Calculated properties

According to DFT-LDA, In2Al3P5 in I-4m2 (at 2 GPa) (remark: without LO-TO splitting) has a highest Γ-point phonon frequency of 460 cm-1. At the DFT (PBEsol) level, InK2CsCl6 in R-3 shows a formation energy of -1.69 eV per atom.